Computed values

formula, space group, case, method, calculated lowest direct band-gap energy E_dir [eV]
orthorhombic SnSeS, Imma, "(110) facet, 5.3 Å thick film", PBE, 1.148
orthorhombic In5P4As, Imm2, -, RPBE, 0.468
AlGa2NP2, -, "(010) film, thickness ≈ 7 Å, indices referred to the ordered cell, Sb substituted for the outermost P", HSE06@PBE, 2.169
rhombohedral GeTe, -, -, HSE06@PBE, 0.702
InGaSSe, R3m, "sheet, 2 layers", HSE06@PBE, 1.980
orthorhombic Ga5As4Sb, Imm2, "(100) facet, 8.1 Å thick film", PBE0@PBE, 2.149
orthorhombic GeSi2, Imma, "(010) facet, H-passivated thin film, t = 11.7 Å", GLLB-SC, 1.411
monoclinic BiS2, C2/m, "(001) facet, 4.4 Å thick film", LDA, 1.387